Calculated properties

compound & space group & method & result \\
\hline
ZrPdAu$_2$ & Pmmn & r2SCAN & Zr 4d PDOS at E$_F$ (states/eV/Zr atom) 0.76; Pd 4d PDOS at E$_F$ (states/eV/Pd atom) 0.15; Au 5d PDOS at E$_F$ (states/eV/Au atom) 0.12 \\
SrErCuTe$_3$ & Cmcm & r2SCAN+rVV10 & nearest-neighbour bond length d(Cu–Te) 2.63 angstrom; nearest-neighbour bond length d(Er–Te) 3.02 angstrom; nearest-neighbour bond length d(Sr–Te) 3.33 angstrom \\
C$_{20}$H$_{18}$S$_2$ & Cmc2$_1$ & r2SCAN+rVV10 & E$_f$ 0.0 eV atom⁻¹ \\
Rb$_3$Tl$_3$BaI$_8$ & R$\bar{3}$m & r2SCAN+rVV10 & V$_{zz}$(Ba) 0.41 ×10²¹ V/m²; quadrupole asymmetry parameter for barium 0.00; unsigned quadrupole coupling constant (QCC) of Ba 2.35 MHz; Ba NQR frequency ν$_{NQR}$ (highest line) 1.17 MHz \\
NaAg$_2$PS$_4$ & I$\bar{4}$2m & r2SCAN & E_above_hull 0.0 meV per atom; E$_{coh}$ 3.28 eV atom⁻¹; ρ$_{calc}$ 3.68 g cm⁻³ \\
Ba$_3$MnTi$_2$O$_9$ & P6$_3$mc & r2SCAN+U & K$_0$ 132 GPa \\
ScNi$_4$Zn & F$\bar{4}$3m & r2SCAN & average volume per atom 12 Å³/atom \\
Mn$_6$Ge$_2$N & P$\bar{4}$m2 & r2SCAN & N 2p PDOS per atom integrated over occupied states 4.4; nitrogen 2p band centre (filled states only, Fermi level at zero) -6.12 eV \\